First-principles data

Within HSE06 on r2SCAN geometries, an O atom (bonded to 2 In and 2 Zn; 3.11 Å from the defect) at interstitial H (charge -1; as a hydroxyl; nearest metals In at 2.5 Å, In at 2.7 Å, Zn at 2.7 Å, In at 2.7 Å and In at 2.9 Å) in low-density amorphous InGaZnO4 (5.53 g/cm³) (remark: such values missed their lab check; a learned potential made the glass; metals trap two of the electrons, and in HSE06 such forms are almost never as stable as charge +1; includes a lasting rearrangement of the glass; the sign means little, as η is near 1) is found to have an oxygen-17 quadrupolar coupling C_Q of 2.47 MHz.

An O atom (bonded to 1 In and 2 Ga; 2.55 Å from the defect) at interstitial H (charge +1; as a hydroxyl; nearest metals Ga at 2.6 Å, In at 2.6 Å, Ga at 2.7 Å, In at 2.8 Å and In at 3.0 Å) in non-crystalline In–Ga–Zn oxide with [In]:[Ga]:[Zn] = 2:3:1 was studied in HSE06 on r2SCAN geometries (remark: such values missed their lab check; a learned potential made the glass), where its oxygen-17 quadrupolar coupling C_Q equals 4.62 MHz.